| Compound | Symmetry | Theory | Result |
|---|---|---|---|
| Ca3S2Te | P-3m1, No. 164 | GGA-PBEsol | static relative permittivity 12.6 |
| Al5B2P2N5 | R3m, No. 160 | GGA-PBEsol | density of states within about 0.4 eV of the Fermi energy 0.116 states/eV per atom |